DFT results

compound	case	functional	remark	result
ZrPI	Te incorporated on the I sublattice in a sheet, x_Te = 11.1%	r2SCAN meta-GGA	-	height between the outermost atoms 3.304 Å; mean distance from the doped site to its 3 nearest neighbours 2.976 Å; change in area per atom -1.045 %
TiAsCl	neutral antisite Ti on the Cl sublattice in a sheet, supercell size: 36 atoms	DFT (PBEsol)	-	height between the outermost atoms 3.452 Å; mean outward shift of the defect site's first shell of neighbours 0.758 Å; largest shift of a host atom 0.760 Å
ordered Hf0.5Ti0.5S2	neutral antisite Hf on the Ti sublattice in a sheet, supercell size: 36 atoms	DFT (PBE)	-	height between the outermost atoms 2.975 Å; mean outward shift of the defect site's first shell of neighbours 0.087 Å; largest shift of a host atom 0.090 Å
Mo3S4Te2	neutral Mo vacancy (next to 3 S and 3 Te) in a sheet, 27-atom cell	DFT (PBEsol)	-	height between the outermost atoms 3.654 Å; mean outward shift of the defect site's first shell of neighbours -0.043 Å; largest shift of a host atom 0.367 Å
BiSb3Se2Te4	neutral Se vacancy defect (next to 1 Bi and 5 Sb) in a sheet, supercell size: 20 atoms	DFT (PBE)	-	height between the outermost atoms 7.105 Å; mean outward shift of the defect site's first shell of neighbours -0.098 Å; largest shift of a host atom 0.297 Å
BiSbSe3	neutral antisite Sb on the Se sublattice (next to 3 Sb) in a sheet, in-plane strain εxx = εyy = +1.5%, 35 atoms per cell	DFT (PBEsol)	-	height between the outermost atoms 7.170 Å; mean outward shift of the defect site's first shell of neighbours -0.061 Å; largest shift of a host atom 0.085 Å
ZrSn2S6	P incorporated on the S sublattice (next to 1 Sn and 2 Zr) in a sheet, x_P = 5.56%	r2SCAN meta-GGA	-	height between the outermost atoms 3.137 Å; mean distance from the doped site to its 3 nearest neighbours 2.640 Å; change in area per atom -0.586 %
P	Sb substituting for P in a sheet, 3.12% Sb	r2SCAN meta-GGA	-	height between the outermost atoms 1.665 Å; mean distance from the doped site to its 3 nearest neighbours 2.545 Å; change in area per atom 1.537 %
In	(0001) film, about 14 Å thick	DFT (PBE)	doubtful	height between the outermost atoms 11.00 Å
ZrS2	neutral S-on-Zr antisite in a sheet, 36-atom cell	DFT-LDA	-	height between the outermost atoms 2.931 Å; mean outward shift of the defect site's first shell of neighbours -0.097 Å; largest shift of a host atom 0.189 Å
HfNbSe4	Br substituting for Se (next to 1 Hf and 2 Nb) in a sheet, 12.5% Br	DFT (PBE)	doubtful: the cells may differ in a second way, such as a distortion that only some of them made, so their differences needn't come from the stated change	height between the outermost atoms 3.467 Å; mean distance from the doped site to its 3 nearest neighbours 2.816 Å; change in area per atom 2.074 %
W3S5Se	neutral W vacancy defect (next to 5 S and 1 Se) in a sheet, supercell size: 27 atoms	DFT (PBEsol)	-	height between the outermost atoms 3.405 Å; mean outward shift of the defect site's first shell of neighbours -0.021 Å; largest shift of a host atom 0.373 Å
CuTe	P incorporated on the Te sublattice in a sheet, x_P = 25%	DFT (PBE)	-	height between the outermost atoms 4.006 Å; mean distance from the doped site to its 4 nearest neighbours 2.404 Å; change in area per atom -6.896 %
GeS	Sb substituting for Ge in a sheet, 12.5% Sb	DFT (PBEsol)	-	height between the outermost atoms 2.547 Å; mean distance from the doped site to its 3 nearest neighbours 2.569 Å; change in area per atom 3.055 %
TaSe2	neutral Se vacancy defect in a sheet, supercell size: 36 atoms	DFT (PBE)	-	height between the outermost atoms 3.460 Å; mean outward shift of the defect site's first shell of neighbours 0.353 Å; largest shift of a host atom 0.880 Å
As2Se3	neutral antisite Se on the As sublattice (6-fold site) in a sheet, supercell size: 30 atoms	DFT-LDA	-	height between the outermost atoms 5.609 Å; mean outward shift of the defect site's first shell of neighbours 0.011 Å; largest shift of a host atom 0.076 Å